Simulation summary

1. Th3Au4 (R-3): DFT-r2SCAN bulk modulus B 108 GPa
2. Nb2OF8 (P2/c): r²SCAN+rVV10 bulk modulus B 16 GPa
3. HfAg₂CaF₈ (Pmmm): DFT-r2SCAN bulk modulus B 79 GPa
4. SnY₆P₃S₂ (C2/m): DFT-r2SCAN bulk modulus B 83 GPa
5. In₂RhSc (I4/mmm): DFT-r2SCAN bulk modulus B 89 GPa
6. InZnHf₄N₂ (P6̄m2): DFT-r2SCAN bulk modulus B 156 GPa
7. Cu₂Pd₈Ge (C2/m): DFT-r2SCAN bulk modulus B 172 GPa
8. CuAgSr₂F₈ (P1̄): DFT-r2SCAN bulk modulus B 49 GPa